First-principles data

We ran HSE06 on AlGa3Se6 (space group Cm) and found that its ΔH_mix relative to Ga2Se3 (I41md) and Al2Se3 (I41md) is 1.034 meV per atom.